At the r2SCAN+U level, TlMnNpCl6 (space group P-31c) shows an absolute local spin moment on Mn including SOC of 4.51 μB and an absolute local spin moment on Np including SOC of 3.57 μB.
According to r2SCAN, EuPtGe3 (space group I4mm, No. 107) has an absolute local spin moment on Eu including SOC of 6.77 μB.
At the r2SCAN level, KPtO3 (space group R-3, No. 148) shows an absolute local spin moment on Pt including SOC of 0.30 μB, an absolute local spin moment on O including SOC of 0.16 μB and a spin contribution to the total magnetic moment with SOC of 0.93 μB per formula unit.
At the r2SCAN+U level, K2BiPuO6 (space group Fm-3m) shows an absolute local spin moment on Pu including SOC of 1.32 μB.